Crystal & Symmetry & System & Functional & Average volume per atom [A^3/atom] \\
\hline
ZnCd$_{2}$S$_{2}$Se & Imm2, #44 & - & vdW-DF & 26.7 \\
Ge3SSeTe & Cm & - & WC & 23.2 \\
GaSc$_{3}$Ca$_{2}$B$_{4}$O$_{14}$ & R3, #146 & - & DFT (PBEsol) & 14.8 \\
V$_{2}$TaC$_{2}$ & R$\bar{3}$m, #166 & (11$\bar{2}$0) in-plane biaxial strain of +1.6% & PET-MAD-S 1.6 (machine-learned potential) & 11.3 \\